Calculated properties

PBEsol run on Pd2Ge (P63/mmc), at 10 GPa finished: relative change in volume ΔV/V_0 = -4.805 %
rSCAN run on tetragonal ScTaO₄ (P4̄m2) finished: harmonic mean of the directional hole effective masses = 1.260 m_e